DFT results

We ran r²SCAN on KNaLi2Be4P4 (C2/m) and found that its mean atomic volume is 16.5 Å^3/atom.
We ran AK13 on LiCaScF6 (P-6) and found that its calculated VBM–CBM gap is 6.48 eV.
We ran HSE on LiNbOsSi (F-43m) and found that its calculated VBM–CBM gap is 0.81 eV.
We ran HSE on Ag3AuInSn (P3m1) (with the lattice vectors of Pd3AuInSn) and found that its calculated VBM–CBM gap is 0.00 eV.